Calculated properties

La12ScIn3 (P4/mmm) by r2SCAN meta-GGA → d ln M/d ln V 8.76, bulk modulus (K) 33.9 GPa
Sr2Rh4InGe3 (P-4m2) by r2SCAN meta-GGA → interband contribution to ε2 at 3 eV 8.3, interband contribution to ε2 at 5 eV 5.2